RPBE run on interstitial carbon impurity at the Σ17 asymmetric grain boundary (1 -5 5)/(-7 -1 1) in body-centred cubic molybdenum, misorientation angle 61.9°, site ranked 3 of 64 by stability with a machine-learned interatomic potential (1 = most stable), 0.71 solute atoms/nm² (remark: not checked against measurements) finished: segregation energy from its most stable site in bulk Mo (negative if bound) = -1.61 eV